Calculated properties

Q: What does r²SCAN give for a WInO₄(001) slab (space group P2₁/c, monoclinic) (d_slab = 8.0 Å)?
A: The surface energy is 1.02 J/m².

Q: What does GGA-PBEsol give for a ZrIn₂(001) slab (space group I4₁/amd, tetragonal) (d_slab = 6.8 Å)?
A: The surface energy is 1.23 J/m².

Task: estimate the AM05 result for a TaWCo₄(10-10) slab (space group P-3m1, trigonal) (d_slab = 12.1 Å) (remark: doubtful: it includes the strain energy of another functional's geometry).
Answer: surface energy 3.44 J/m²

Task: estimate the r²SCAN result for a Pt₂Ni₅(001) slab (space group C2/m, monoclinic) (d_slab = 11.3 Å).
Answer: surface energy 2.44 J/m²

Task: estimate the GGA-PBEsol result for a La₆Ru₂Zn(010) slab (space group C2/m, monoclinic) (d_slab = 5.2 Å).
Answer: surface energy 0.67 J/m²

Q: What does GGA-PBEsol give for the (101) surface of Ga2SnBi2 (space group I4/mmm) (11.2 Å film)?
A: The surface energy is 0.49 J/m².

Task: estimate the r2SCAN+D3(BJ)-ATM result for the (001) surface of Sb3Te2Se2 (space group C2/m) (14.3 Å film) (remark: doubtful: it includes the strain energy of another functional's geometry).
Answer: surface energy 0.24 J/m²

Q: What does GGA-PBEsol give for a FeZn₂(001) slab (space group Cmcm, orthorhombic) (d_slab = 8.4 Å)?
A: The surface energy is 1.46 J/m².

Q: What does r²SCAN give for the (001) surface of B20 NiSi (space group P213) (6.7 Å film)?
A: The surface energy is 0.96 J/m².

Task: estimate the r²SCAN result for a Ti₂TaZn(110) slab (space group P4/mmm, tetragonal) (d_slab = 9.1 Å) (remark: doubtful: the cells may differ in a second way, such as a distortion that only some of them made, so their differences needn't come from the stated change).
Answer: surface energy 2.10 J/m²

Q: What does r²SCAN give for a VCr₇(100) slab (space group I4/mmm, tetragonal) (d_slab = 10.0 Å)?
A: The surface energy is 3.53 J/m².

Task: estimate the HSE12 result for the (100) surface of CaInAs (space group P4/nmm) (12.5 Å film) (remark: doubtful: it includes the strain energy of another functional's geometry).
Answer: surface energy 0.78 J/m²

Q: What does r²SCAN give for a Sr₂OTe(110) slab (space group Cmcm, orthorhombic) (d_slab = 12.2 Å)?
A: The surface energy is 0.69 J/m².

Q: What does DFT-LDA give for the (110) surface of InAlS2 (space group C2/m) (10.1 Å film)?
A: The surface energy is 0.71 J/m².

Task: estimate the HSE result for a Rb₄IrO₄(100) slab (space group I4/m, tetragonal) (d_slab = 16.3 Å) (remark: not the ground state).
Answer: surface energy 0.42 J/m²

Q: What does HISS give for a Cu3Au-type CrPt₃(311) slab (d_slab = 5.8 Å) (remark: doubtful: it includes the strain energy of another functional's geometry)?
A: The surface energy is 1.88 J/m².